| compound | case | functional | remark | energy difference between heaped or upright and flat-lying structures (former minus latter) [eV] |
|---|---|---|---|---|
| Ru4 cluster adsorbed on the clean (001) surface of monoclinic WO3 | adsorbed without reacting with the surface | PBEsol | the same calculation in r2SCAN+rVV10 missed its lab check; the flat form isn't level | 1.29 |
| Mg_3 on Si(111) terminated with 1 ML CH3, counted as one CH3 per top Si atom | adsorbed without reacting with the surface | r2SCAN+rVV10 | this method missed its lab check | 0.16 |
| aluminum cluster (n = 4) on a bare TaC(100) substrate | adsorbed without reacting with the surface | RPBE | the same calculation in r2SCAN+rVV10 missed its lab check | 0.87 |
| Re5/Co(0001) | adsorbed without reacting with the surface | r2SCAN+rVV10 | this method missed its lab check; the program warned about an electronic state | -0.16 |
| Sn4/Pt(111) | adsorbed without reacting with the surface | r2SCAN+rVV10 | this method missed its lab check; the program warned about an electronic state | 2.52 |
| cobalt cluster (n = 5) on a bare IrO2(110) substrate | adsorbed without reacting with the surface | RPBE | the same calculation in r2SCAN+rVV10 missed its lab check; may include a change of the surface itself; the thin slab distorts | -0.63 |
| Nb6 cluster adsorbed on graphene | adsorbed without reacting with the surface | rev-vdW-DF2 | the same calculation in r2SCAN+rVV10 missed its lab check | -2.33 |
| a 4-atom Re cluster on a free monolayer of MoS2, with one top S in 16 missing | unreacted with the surface | PBEsol | the same calculation in r2SCAN+rVV10 missed its lab check; rests on an intact structure that is metastable against reacting with the surface; the flat form isn't level | -1.85 |
| Bi_6 on OH-covered monoclinic HfO2(-111) (terminal OH: 2.3 nm⁻², bridging OH: 2.3 nm⁻²) | adsorbed without reacting with the surface | rev-vdW-DF2 | the same calculation in r2SCAN+rVV10 missed its lab check | -1.46 |
| supported W2 cluster on low-cristobalite SiO2(101) covered with OSiMe3 at 2.4 groups/nm² and OH at 2.4 groups/nm² | adsorbed without reacting with the surface | PBEsol | the same calculation in r2SCAN+rVV10 missed its lab check; may include a change of the surface itself; an atom lies within the surface; rests on an intact structure that is metastable against reacting with the surface | 0.04 |
| In_6 on ML 1T-HfS2 | adsorbed without reacting with the surface | PBEsol | the same calculation in r2SCAN+rVV10 missed its lab check; a larger cell may hold a lower, longer shape | 0.34 |
| magnesium cluster (n = 5) on a bare TiN(100) substrate | adsorbed without reacting with the surface | PBEsol | the same calculation in r2SCAN+rVV10 missed its lab check; a larger cell may hold a lower, longer shape; the flat form may be barely stable, or a saddle | 0.35 |
| supported Al cluster (6 atoms) on clean TiO2(110) in the rutile structure | adsorbed without reacting with the surface | HSE06+D3(BJ)//r2SCAN+rVV10 | the same calculation in r2SCAN+rVV10 missed its lab check; a much lower form counts as reacted only by a slightly stretched bond; rests on an intact structure that is metastable against reacting with the surface; the program warned about an electronic state; depends on the slab's thickness; the flat form isn't level | -1.74 |
| supported Mn_4 cluster on Ru(0001) with a quarter-monolayer (2×2) adlayer of hcp-site O | adsorbed without reacting with the surface | r2SCAN+rVV10 | this method missed its lab check; a larger cell may hold a lower, longer shape; rests on an intact structure that is metastable against reacting with the surface; the slab's magnetism may be an artefact | 1.42 |
| Ti5/Ag(111) | adsorbed without reacting with the surface | r2SCAN+rVV10 | this method missed its lab check | -0.32 |
| cluster of 4 Zn atoms on pristine, unpassivated wurtzite ZnO(10-10) | adsorbed without reacting with the surface | HSE06+D3(BJ)//r2SCAN+rVV10 | the same calculation in r2SCAN+rVV10 missed its lab check; the flat form isn't level | -0.12 |
| a 6-atom Sb cluster on bare ZrN(100) | unreacted with the surface | RPBE | the same calculation in r2SCAN+rVV10 missed its lab check; the program warned about an electronic state; the flat form isn't level | -0.22 |
| 5-atom Sn cluster on bare CoSi2(111), ending in a Si-Co-Si trilayer | adsorbed without reacting with the surface | r2SCAN+rVV10 | this method missed its lab check; a larger cell may hold a lower, longer shape | 0.86 |
| Mn6/Ir(111) | adsorbed without reacting with the surface | r2SCAN+rVV10 | this method missed its lab check; the heaped form may be barely stable, or a saddle | 1.56 |
| adsorbed magnesium cluster of 6 atoms on single-layer MoTe2 | adsorbed without reacting with the surface | r2SCAN+rVV10 | this method missed its lab check | 0.00 |
| a 3-atom Pd cluster on β-Si3N4(10-10) with 4.5 NH2 and 4.5 NH per nm² | unreacted with the surface | r2SCAN+rVV10 | this method missed its lab check; may include a change of the surface itself; the flat form isn't level | 0.02 |
| 6-atom zinc cluster on oxygen-covered W(110) (1/2 monolayer, three-fold hollows, 2×1) | adsorbed without reacting with the surface | PBEsol | the same calculation in r2SCAN+rVV10 missed its lab check; a larger cell may hold a lower, longer shape; the flat form isn't level | 0.24 |
| a 6-atom Bi cluster on bare InP(110) | unreacted with the surface | rev-vdW-DF2 | the same calculation in r2SCAN+rVV10 missed its lab check; the flat form isn't level | -0.29 |
| W_6 cluster on the clean α-MoO3(010) surface | adsorbed without reacting with the surface | PBEsol | the same calculation in r2SCAN+rVV10 missed its lab check; may include a change of the surface itself; an atom lies within the surface; rests on an intact structure that is metastable against reacting with the surface; the flat form may be barely stable, or a saddle; the flat form isn't level | -1.66 |
| Nb_4 cluster on the clean α-Al2O3(0001) surface | adsorbed without reacting with the surface | PBEsol | the same calculation in r2SCAN+rVV10 missed its lab check; the flat form isn't level | 0.86 |
| a 6-atom Pd cluster on bare TiC(100) | unreacted with the surface | RPBE | the same calculation in r2SCAN+rVV10 missed its lab check | 0.21 |
| bismuth cluster (n = 6) on a bare GaAs(110) substrate | adsorbed without reacting with the surface | HSE06+D3(BJ)//r2SCAN+rVV10 | the same calculation in r2SCAN+rVV10 missed its lab check | -0.33 |
| adsorbed manganese cluster of 6 atoms on single-layer MoSe2 | adsorbed without reacting with the surface | rev-vdW-DF2 | the same calculation in r2SCAN+rVV10 missed its lab check; its magnetic state differs between methods; the flat form isn't level | -0.99 |
| a 4-atom Fe cluster on bare RuO2(110) | unreacted with the surface | RPBE | the same calculation in r2SCAN+rVV10 missed its lab check; the slab's magnetism may be an artefact | 0.55 |
| niobium cluster (n = 4) on a bare MgO(100) substrate | adsorbed without reacting with the surface | HSE06+D3(BJ)//r2SCAN+rVV10 | the same calculation in r2SCAN+rVV10 missed its lab check | 1.71 |
| a 3-atom Sn cluster on bare C54-TiSi2(001) | unreacted with the surface | r2SCAN+rVV10 | this method missed its lab check; rests on an intact structure that is metastable against reacting with the surface; the thin slab distorts; the surface is metastable, as it has a lower form | 2.50 |
| tungsten cluster (n = 3) on a bare RuAl(110) substrate | adsorbed without reacting with the surface | RPBE | the same calculation in r2SCAN+rVV10 missed its lab check | 2.12 |